r²SCAN gives the (001) surface of TaW3Si8 in C2/m (7.9 Å film) a surface energy of 2.41 J/m2.

HSEsol gives Hf5TiN5(100) in C2/m (t_film = 9.4 Å) (remark: doubtful: it includes the strain energy of another functional's geometry) a surface energy of 3.22 J/m2.

optB88-vdW gives VNbO4(100) in Cmm2 (t_film = 9.9 Å) (remark: doubtful: it includes the strain energy of another functional's geometry) a surface energy of 1.16 J/m2.

HSE gives LaTi2Ga4(100) in I4/mmm (t_film = 10.3 Å) (remark: doubtful: it includes the strain energy of another functional's geometry) a surface energy of 1.49 J/m2.

GGA-PBEsol gives Y2AuSi2(100) in P4/mbm (t_film = 6.8 Å) a surface energy of 1.41 J/m2.

r²SCAN+SOC predicts that Ta4NbW(110) in P4/mmm (t_film = 4.6 Å) has a surface energy of 2.67 J/m2.

PET-OMat-S (machine-learned potential) gives the (10-10) surface of MgPt2Ga in P63/mmc (11.0 Å film) a surface energy of 1.45 J/m2.

DFT-LDA predicts that ScAg8(110) in I4/mmm (t_film = 18.3 Å) (remark: doubtful: it includes the strain energy of another functional's geometry) has a surface energy of 1.22 J/m2.